Task: estimate the RPBE result for Rh(Ge) Σ11 (113)/[1-10] symmetric tilt grain boundary, fcc Rh host with Ge at the boundary (solute concentration at the boundary of 1 atom/0.84 nm²) (remark: the same calculation in r2SCAN missed its lab check).
Answer: E_seg at the most favorable segregation site, relative to a substitutional site in bulk Rh (negative if bound) -0.28 eV